Computed values

LaAgAuGa<sub>2</sub> [P4/nmm, tetragonal], on the lattice of LaRhAuGa2 by optPBE-vdW => DOS within ~0.2 eV of E<sub>F</sub> 0.622 states/eV per atom
MgGa<sub>6</sub>Al [P4/mmm, tetragonal], at 5 GPa by r2SCAN+rVV10 => DOS within ~0.2 eV of E<sub>F</sub> 0.333 states/eV per atom
PtNi3Al4 [Im-3m] by HSE06 => DOS within ~0.2 eV of E<sub>F</sub> 0.273 states/eV per atom, isotropic shear modulus μ (Hill approximation) 68.14 GPa, aggregate Young's modulus Y (VRH) 181.2 GPa, elastic stiffness constant C<sub>11</sub> 217.1 GPa, elastic stiffness constant C<sub>12</sub> 156.8 GPa, elastic stiffness constant C<sub>44</sub> 116.6 GPa
NbRuCoPt [Pmmm, orthorhombic], +3% biaxial strain in the (001) plane by SCAN => DOS within ~0.2 eV of E<sub>F</sub> 0.688 states/eV per atom, Fermi velocity averaged over the Fermi surface 3.597 10⁵ m/s
IrSn<sub>2</sub> [Fm-3m, cubic], +1.5% biaxial strain in the (110) plane by HSE12s => DOS within ~0.2 eV of E<sub>F</sub> 0.349 states/eV per atom, Fermi velocity averaged over the Fermi surface 8.641 10⁵ m/s
Sn<sub>5</sub>Pb<sub>3</sub>Si<sub>2</sub> [Imm2, orthorhombic] by MS0 => DOS within ~0.2 eV of E<sub>F</sub> 0.123 states/eV per atom
Co2FeAl4 [I4mm] by r2SCAN => DOS within ~0.2 eV of E<sub>F</sub> 0.393 states/eV per atom, spin polarization near E<sub>F</sub> -12.43 %, isotropic shear modulus μ (Hill approximation) 43.48 GPa, aggregate Young's modulus Y (VRH) 117.0 GPa, largest on-site spin moment 2.692 μB, Poisson's ratio (Voigt–Reuss–Hill average) 0.346
Ba<sub>2</sub>CuP<sub>2</sub> [Cmc2<sub>1</sub>, orthorhombic] by optB88-vdW => DOS within ~0.2 eV of E<sub>F</sub> 0.616 states/eV per atom
Ti2VSSe5 [P3m1] by r2SCAN+D3(BJ) => DOS within ~0.2 eV of E<sub>F</sub> 0.355 states/eV per atom, spin polarization near E<sub>F</sub> 48.15 %, largest on-site spin moment 1.356 μB
AsTe [Fm-3m, cubic], +1% uniaxial strain along [001], other dimensions held by HSE06 => DOS within ~0.2 eV of E<sub>F</sub> 0.474 states/eV per atom, Fermi velocity averaged over the Fermi surface 16.29 10⁵ m/s, strain-induced change in total energy 0.953 meV atom⁻¹, axial stress under uniaxial loading (tensile positive) 1.375 GPa
Ag3 As2 Ce1 [No. 164] by r2SCAN => DOS within ~0.2 eV of E<sub>F</sub> 1.530 states/eV per atom, spin polarization near E<sub>F</sub> 94.89 %, largest on-site spin moment 0.837 μB
MgTiAu<sub>4</sub> [Cmmm, orthorhombic] by r2SCAN+SOC => DOS within ~0.2 eV of E<sub>F</sub> 0.334 states/eV per atom
Al4NP2Sb [P3m1] by mBEEF => DOS within ~0.2 eV of E<sub>F</sub> 0.072 states/eV per atom
Ca2SnPbAsP [P4mm], +1% biaxial strain in the (001) plane by HSE06 => DOS within ~0.2 eV of E<sub>F</sub> 0.209 states/eV per atom, strain-induced change in total energy 2.057 meV atom⁻¹, mean in-plane normal stress in the tension-positive convention 1.147 GPa
Sm<sub>4</sub>SbSe<sub>3</sub> [I4/mmm, tetragonal], -2% biaxial strain in the (001) plane by r2SCAN (remark: doubtful: the run may have ended in a false, metastable or unconverged electronic or spin state) => DOS within ~0.2 eV of E<sub>F</sub> 1.814 states/eV per atom, spin polarization near E<sub>F</sub> 97.97 %, largest on-site spin moment 5.678 μB, strain-induced change in total energy 24.38 meV atom⁻¹, mean in-plane normal stress in the tension-positive convention -2.957 GPa
ScHfP [P4/nmm, tetragonal] by HSE06 => DOS within ~0.2 eV of E<sub>F</sub> 0.553 states/eV per atom
Pt<sub>8</sub>Ge [I4/mmm, tetragonal] by PBEsol => DOS within ~0.2 eV of E<sub>F</sub> 1.021 states/eV per atom
AuPd<sub>4</sub>In [Cmmm, orthorhombic] by r2SCAN => DOS within ~0.2 eV of E<sub>F</sub> 0.374 states/eV per atom, isotropic shear modulus μ (Hill approximation) 43.38 GPa, aggregate Young's modulus Y (VRH) 119.5 GPa, Poisson's ratio (Voigt–Reuss–Hill average) 0.377, longitudinal wave velocity of the polycrystalline aggregate 4.157 km/s, transverse elastic wave velocity in the polycrystal 1.848 km/s
gamma-MoC, +1.5% biaxial strain in the (0001) plane by PBEsol => DOS within ~0.2 eV of E<sub>F</sub> 0.219 states/eV per atom, Fermi velocity averaged over the Fermi surface 5.646 10⁵ m/s, strain-induced change in total energy 11.09 meV atom⁻¹, mean in-plane normal stress in the tension-positive convention 11.23 GPa
PdPt<sub>5</sub> [C2/m, monoclinic] by HSE06 => DOS within ~0.2 eV of E<sub>F</sub> 1.137 states/eV per atom
FeCoPd<sub>6</sub> [P4/mmm, tetragonal], -0.75% biaxial strain in the (001) plane by r2SCAN => DOS within ~0.2 eV of E<sub>F</sub> 0.695 states/eV per atom, spin polarization near E<sub>F</sub> -50.67 %, largest on-site spin moment 3.585 μB, orbital moment m<sub>orb</sub> of the most strongly magnetic element 0.053 μB, strain-induced change in total energy 1.054 meV atom⁻¹, mean in-plane normal stress in the tension-positive convention -1.580 GPa
fluorite-type PtSn2 [Fm-3m], +2.25% shear strain between [110] and [001] by BEEF-vdW => DOS within ~0.2 eV of E<sub>F</sub> 0.380 states/eV per atom, Fermi velocity averaged over the Fermi surface 8.855 10⁵ m/s, strain-induced change in total energy 1.002 meV atom⁻¹, shearing stress 0.564 GPa
Pt8Ag [I4/mmm], on the lattice of Fe8Ag by MVS => DOS within ~0.2 eV of E<sub>F</sub> 0.596 states/eV per atom
NaReF<sub>6</sub> [R-3m, rhombohedral] by r2SCAN (remark: doubtful: the average over energy may be far from the value at the Fermi level itself, and can even change the other way) => DOS within ~0.2 eV of E<sub>F</sub> 0.675 states/eV per atom
MnMoFe<sub>2</sub>As<sub>4</sub> [Pm, monoclinic] by r2SCAN => DOS within ~0.2 eV of E<sub>F</sub> 0.415 states/eV per atom, spin polarization near E<sub>F</sub> -2.37 %, largest on-site spin moment 3.482 μB
Mn2C [I4/mcm], on the lattice of Mn2B by PBEsol => DOS within ~0.2 eV of E<sub>F</sub> 1.187 states/eV per atom, spin polarization near E<sub>F</sub> 31.47 %, largest on-site spin moment 0.493 μB
rocksalt YSe, -0.8% uniaxial strain along [001] by LAK => DOS within ~0.2 eV of E<sub>F</sub> 0.507 states/eV per atom, Fermi velocity averaged over the Fermi surface 8.314 10⁵ m/s, strain-induced change in total energy 1.039 meV atom⁻¹, axial stress under uniaxial loading (tensile positive) -1.498 GPa
A15 Nb3Al [Pm-3n], -1.5% uniaxial strain along [001], other dimensions held by PBEsol => DOS within ~0.2 eV of E<sub>F</sub> 1.444 states/eV per atom, strain-induced change in total energy 2.994 meV atom⁻¹, axial stress under uniaxial loading (tensile positive) -3.953 GPa
BaAlBr<sub>6</sub> [Fm-3m, cubic], on the lattice of CaAlBr6 by rSCAN => DOS within ~0.2 eV of E<sub>F</sub> 1.007 states/eV per atom
Mo<sub>2</sub>SnS<sub>3</sub>Se<sub>3</sub> [P3m1, trigonal] by LDA => DOS within ~0.2 eV of E<sub>F</sub> 0.316 states/eV per atom
Hg2Mn2SeTe3 [P3m1] by WC => DOS within ~0.2 eV of E<sub>F</sub> 0.066 states/eV per atom, spin polarization near E<sub>F</sub> 33.20 %, largest on-site spin moment 4.257 μB
NaUO4 [R-3m], +3.6% biaxial strain in the (0001) plane, other dimensions held by r2SCAN => DOS within ~0.2 eV of E<sub>F</sub> 0.396 states/eV per atom, strain-induced change in total energy 31.11 meV atom⁻¹, mean in-plane normal stress in the tension-positive convention 9.367 GPa